First-principles data

Ag(111) on Cu2O(111) (cuprite structure) by r²SCAN+rVV10 with HSE06 band edges -> electron barrier 0.953 eV